Computed values

Calculations on cubic CdSe (110)/tetragonal PbTiO3 (100) with r2SCAN+rVV10 yield a W_sep of 0.59 J/m^2, a shortest interatomic distance across the interface of 2.28 Å and an interfacial dipole shift of 0.63 eV. Calculations on R-3m Sb2Te3(0001) on R-3m Al4C3(0001) with r2SCAN+rVV10 yield a W_sep of 0.37 J/m^2, a shortest interatomic distance across the interface of 3.15 Å and an interfacial dipole shift of 0.47 eV. Calculations on PbBr2 (001)/InS (010) with r2SCAN+rVV10 yield a W_sep of 0.36 J/m^2, a shortest interatomic distance across the interface of 2.79 Å and an interfacial dipole shift of -1.38 eV. Calculations on BaMgF4 (010)/CaPtO3 (110) with r2SCAN+rVV10 yield a W_sep of 1.02 J/m^2, a shortest interatomic distance across the interface of 2.00 Å and an interfacial dipole shift of -0.62 eV. With r2SCAN+rVV10, we obtain for Ti5Se4 (110)/Y2C3 (110) a W_sep of 1.37 J/m^2, a shortest interatomic distance across the interface of 1.97 Å and a work function difference (Ti5Se4 minus Y2C3) of 0.59 eV. With r2SCAN+rVV10, we obtain for Pm-3m SrMg(111) on P-3m1 La2O2S(0001) (remark: this method failed a lab check: work of separation) a W_sep of 0.78 J/m^2. Calculations on Rh (110)/Bi4Si3O12 (110) with r2SCAN+rVV10 (remark: this method failed a lab check: work of separation) yield a W_sep of 1.31 J/m^2. With r2SCAN+rVV10, we obtain for NbFeSb (110)/BeS (110) a W_sep of 1.10 J/m^2, a shortest interatomic distance across the interface of 2.31 Å and an interfacial dipole shift of -0.64 eV. With r2SCAN+rVV10, we obtain for Fd-3m YRh2(111) on R-3m PtCoO2(0001) a W_sep of 5.41 J/m^2, a shortest interatomic distance across the interface of 2.48 Å and a work function difference (YRh2 minus PtCoO2) of -1.77 eV. Calculations on Ba2OTe (001)/monoclinic HfZrO4 (001) [ferroelectric hafnia (100)] with r2SCAN+rVV10 yield a W_sep of 0.78 J/m^2, a shortest interatomic distance across the interface of 2.82 Å and an interfacial dipole shift of -1.54 eV. Calculations on CoAl (110) bonded to Mo2C (110) with r2SCAN+rVV10 yield a W_sep of 3.78 J/m^2, a metal–substrate work of adhesion Wa (not exceeding 2σ_metal) of 3.78 J/m^2, an equilibrium contact angle of 65 degrees and an equilibrium interface separation deq of 1.84 Å. With r2SCAN+rVV10, we obtain for Ti (0001) bonded to B-terminated Ta2B (001) a W_sep of 5.27 J/m^2, a metal–substrate work of adhesion Wa (not exceeding 2σ_metal) of 4.81 J/m^2, an equilibrium contact angle of 0 degrees and an equilibrium interface separation deq of 1.46 Å. Calculations on Al (001) bonded to HfSi (111) with r2SCAN+rVV10 yield a W_sep of 2.46 J/m^2, a metal–substrate work of adhesion Wa (not exceeding 2σ_metal) of 2.39 J/m^2, an equilibrium contact angle of 0 degrees and an equilibrium interface separation deq of 1.47 Å. With r2SCAN+rVV10, we obtain for Ba3In2O6 (001)/rhombohedral InSe (0001) a W_sep of 0.31 J/m^2, a shortest interatomic distance across the interface of 3.17 Å and an interfacial dipole shift of -0.42 eV. Calculations on PtCoO2 (0001)/FeNi3 (111) with r2SCAN+rVV10 yield a W_sep of 5.71 J/m^2 and a shortest interatomic distance across the interface of 2.36 Å. Calculations on Ru2Si (001)/ThO2 (111) with r2SCAN+rVV10 (remark: this method failed a lab check: work of separation) yield a W_sep of 1.12 J/m^2.